Formula & Space group & Case & Functional & Remark & Result \\
\hline
molybdenum phosphide (MoP) & P-6m2, no. 187 & Cl trapped at a vacancy of P, Cl next to 6 Mo and 2 P & PBEsol on rescaled r2SCAN geometries & not checked against measurements & vacancy trapping energy of interstitial chlorine neglecting zero-point energy (positive when trapping is favorable) 6.38 eV; energy released when the vacancy captures an interstitial Cl atom (positive if exothermic, with r²SCAN zero-point correction) 6.41 eV \\
niobium nitride (NbN) & P-6m2, no. 187 & Cl trapped at a vacancy of Nb, Cl next to 6 N and 8 Nb & r²SCAN & not checked against measurements; the small cell strains the interstitial, raising its energy & vacancy trapping energy of interstitial chlorine neglecting zero-point energy (positive when trapping is favorable) 4.87 eV; vacancy trapping energy of interstitial chlorine with zero-point correction (positive when trapping is favorable) 4.90 eV \\